{"formula": "oxygen interstitial (O_i) in a-InGaZnO4 quenched at a rate of 270 K/ps", "case": "at a site where it rests at charge 0 as a peroxide ion, with O bonded to Ga at 1.90 Å, Ga at 2.04 Å, and O bonded to In at 2.31 Å, Zn at 2.31 Å, In at 2.63 Å", "xc": "DD-PBE0", "remark": "a learned potential made the glass; not checked against measurements, and a related check on crystals missed; a single hole may be bound too weakly; one site in one model", "(0/−) charge transition level below the CBM [eV]": 0.71, "(−/2−) charge transition level below the CBM [eV]": 1.99, "(0/−) charge transition level above the VBM [eV]": 2.72, "(−/2−) charge transition level above the VBM [eV]": 1.43}